With r2SCAN on HSE06 geometries, we obtain for a Ge substitutional on N (Ge_N) in gallium nitride (charge 0, spin 1/2, about C1 symmetry, nucleus: Ga with 3 N at 1.91 to 1.93 Å and 1 Ge at 2.33 Å, 2.33 Å from the atom with the most spin) a ⁶⁹Ga nuclear quadrupole coupling eQV_zz/h of 31.2 MHz and a Voronoi spin population of the atom of 0.145 electrons.